Computed values

[GGA-PBEsol] Ba2Ti6O (space group P-3m1): V/N = 21.1 Å^3/atom
[r2SCAN+rVV10] Na4In3AlTe8 (space group P-4): V/N = 36.1 Å^3/atom
[HSE] Mg2AsI5Br2 (space group P-1): V/N = 38.7 Å^3/atom
[r2SCAN+rVV10] Sb(BO3)(TeO3) (space group P21): V/N = 13.0 Å^3/atom
[r2SCAN+rVV10] Mg3H4O (space group R-3m): V/N = 10.3 Å^3/atom
[optB86b-vdW] PoTe2 (space group P-3m1): V/N = 34.4 Å^3/atom
[r²SCAN] Y2Mg2Zn15 (space group R-3m): V/N = 16.0 Å^3/atom
[r2SCAN+rVV10] Na3Se4 (space group P-6m2): V/N = 26.8 Å^3/atom
[r²SCAN] Mg3Al4C4S (space group P63/mmc): V/N = 12.3 Å^3/atom
[HSE] Mg3As2I12 (space group P2/m): V/N = 40.0 Å^3/atom
[r²SCAN] Cs6ZnTl6Ge6 (space group R-3): V/N = 39.8 Å^3/atom
[HSE] TiSnO4 (space group I-4m2): V/N = 12.5 Å^3/atom